First-principles data

With r2SCAN with semicore states, we obtain for an O atom (bonded to 3 In and 1 Zn at 1.91 to 2.27 Å) in amorphous InGaZnO4 (defect-free, quenched sample 4) (remark: such values missed their lab check; a learned potential made the glass) a nuclear quadrupole coupling constant C_Q of ¹⁷O of 2.38 MHz.